Calculated properties

With r2SCAN+SOC, we obtain for SrPdCuGe2 (I-4m2, no. 119) (remark: doubtful: it includes the strain energy of another functional's geometry) a heat of formation of -0.55 eV/atom.

Calculations on RbTlTaSBr5 (Imm2, no. 44) with DFT-PBEsol (remark: doubtful) yield a hole conductivity effective mass (directional harmonic mean) of 1.157 mₑ.

With DFT-HSE06, we obtain for Ti3GaC (P4/mbm) a near-Fermi-level density of states (DOS, window half-width ≈ 0.2 eV) of 0.423 states/eV per atom.

Calculations on Ga substituting for Zn (site 2 of 3) in Sr2Zn4InAl3 (C222) (1 in 12) with mBEEF (remark: doubtful: it includes the strain energy of another functional's geometry) yield an energy of substitution of -0.39 eV.

Calculations on UBi (Fm-3m) with DFT-r2SCAN (remark: doubtful) yield a bulk modulus of 52 GPa.

Calculations on a neutral In-site vacancy (site 1 of 5) in In5Al3As8 (Pm, no. 6) (32-atom cell, from the pure elements) with DFT-PBEsol (remark: doubtful) yield a formation enthalpy of 3.06 eV.

With rMS-RPBEl, we obtain for Ru at the Fe position in TaVFe4 (F-43m, no. 216) (1 in 16) (remark: doubtful) a near-Fermi-level density of states (DOS, window half-width ≈ 0.4 eV) of 0.991 states/eV per atom, a degree of spin polarisation around E_F of -14.18 %, a total spin magnetic moment of the cell of 17.55 Bohr magnetons and a highest spin magnetic moment among all atomic sites of 1.736 Bohr magnetons.

With MACE-MPA-0 (machine-learned potential), we obtain for the CsCrSe2(11-20) surface (R-3m, no. 166) (7.7 Å film) a specific surface energy of 0.24 J m⁻².

With DFT-PBEsol, we obtain for Pt at the Pd position in Ti6PdIn (Pm-3, no. 200) (1 in 4) a near-Fermi-level density of states (DOS, window half-width ≈ 0.4 eV) of 1.262 states/eV per atom.

With r2SCAN+SOC, we obtain for Ge substituting for Al in VAl12 (Im-3) (1 in 24) a near-Fermi-level density of states (DOS, window half-width ≈ 0.4 eV) of 0.455 states/eV per atom.

Calculations on the (100) surface of PtGeS (Pca21) (11.7 Å film) with DFT-r2SCAN yield a specific surface energy of 1.27 J m⁻².

Calculations on a neutral Al-on-La antisite in LaIr2Al3 (Cmcm, no. 63) (24-atom cell) with DFT-HSE06 yield a near-Fermi-level density of states (DOS, window half-width ≈ 0.4 eV) of 0.346 states/eV per atom.

With vdW-DF2, we obtain for the Mo2Rh2Pt5(100) surface (C2/m, no. 12) (16.5 Å film) (remark: doubtful: it includes the strain energy of another functional's geometry) a specific surface energy of 1.44 J m⁻².

With rev-vdW-DF2, we obtain for a neutral Nb-site vacancy (site 3 of 4) in Nb4MoS10 (R3m, no. 160) (45-atom cell) a near-Fermi-level density of states (DOS, window half-width ≈ 0.4 eV) of 0.497 states/eV per atom.

With MACE-MPA-0 (machine-learned potential), we obtain for the SrAuBi2(100) surface (P4/nmm, no. 129) (4.7 Å film) a specific surface energy of 0.41 J m⁻².

Calculations on Ba at the Ca position in CaCu3S3 (R-3, no. 148) (1 in 8) with r2SCAN+SOC (remark: doubtful: it includes the strain energy of another functional's geometry) yield an energy of substitution of 0.56 eV.